At the level of a mean-field microkinetic model on r2SCAN+rVV10//rev-vdW-DF2 (worse than guessing on published processes), thermal ALD of Cu on Cu(111) from [Cu(Me-amd)]2, then CH3CH2I, then H2 (doses: 10 Pa for 2 s then 100 Pa for 10 s then 100 Pa for 10 s, with 5 s purges, Me-amd: N,N'-dimethylacetamidinate) (remark: this model missed its lab check; the precursor already loosens a ligand as it lands; the model has no sink for the precursor's carbon, so any that stays limits growth; unlimited, CVD-like growth from an endless supply of gas) shows a net number of Cu atoms deposited per unit area per cycle at 100 °C of 2.6 atoms/nm², a net number of Cu atoms deposited per unit area per cycle at 200 °C of 470 atoms/nm² and a net number of Cu atoms deposited per unit area per cycle at 300 °C of 40000 atoms/nm².